DFT results

At the HISS + one-dimensional multiphonon theory with HSE06 coupling level, Pd(Hf) in monoclinic HfO2 in P2_1/c, No. 14 (net spin 1 μB at charge -1 and 0 μB at charge -2, in a metastable form at charge -1) (remark: a lower electronic state was found; the carrier changes its orbital on the way; the host also self-traps holes; from an extrapolated curve; other routes probably dominate; near or past the s-wave limit, so it only shows fast capture; depends on where the coupling is taken; such values missed their lab check badly, and real capture can be far faster) shows a σp (direct multiphonon, 300 K, q = -2) of 5.6e-17 cm².